* 2H-molybdenum disulfide (P63/mmc), rhenium–chlorine defect pair (Re_Mo–Cl_S), 2H polytype, at the measured lattice, charge 0, atom: Mo with 5 S at 2.39 to 2.41 Å and 1 Cl at 2.49 Å, 2.5 Å from the defect: r²SCAN ΔSCF (remark: such values missed their lab check, which had only other elements) Mo 3d core-level shift (CLS) referenced to the ideal bulk crystal 0.05 eV, initial-state contribution to the Mo 3d core-level shift relative to the perfect crystal 0.14 eV, final-state relaxation contribution to the Mo 3d BE shift from the perfect-lattice value -0.09 eV